First-principles data

We ran DFT-PBE on the (11-20) surface of Pb<sub>3</sub>CdS<sub>4</sub> (R-3m) (film thickness 8.2 Å) and found that its calculated bandgap is 1.6 eV.

We ran DFT-PBEsol on a neutral H interstitial defect in Nb<sub>2</sub>CuAl (Pmmm) (calculated in a cell of 32 atoms) and found that its DOS near E<sub>F</sub> (about ±0.4 eV) is 0.595 states/eV per atom.